Simulation summary

Formula	Space group	Method	Bulk modulus K [GPa]
La₃YS₆	P3m1, #156	MACE-MPA-0 (machine-learned potential)	60
CaGa₂S₃Se	P1, #1	HSE	28
Ru₂Ni₄AlGe₅	I4/mmm, #139	GGA-PBEsol	186
MgCd₂ZnSe₄	P3m1, #156	GGA-PBEsol	53
HfPtPdCu	I4̄m2, #119	PET-MAD-S 1.6 (machine-learned potential)	176
Ni2Ga2Si	P-3m1	PET-OMat-S (machine-learned potential)	133
MgCdZn₂Te₄	R3m, #160	MACE-MPA-0 (machine-learned potential)	39
BaPdInSn₂	I4mm, #107	SevenNet-l3i5 (machine-learned potential)	56
Al₂AsSb	P3m1, #156	GGA-PBEsol	61
MgAl2Se4	I-4	HSE	36
Mg3HgSe4	P-43m	PET-MAD-S 1.6 (machine-learned potential)	47
Rb₂CuBi	Cmcm, #63	PET-OMat-S (machine-learned potential)	14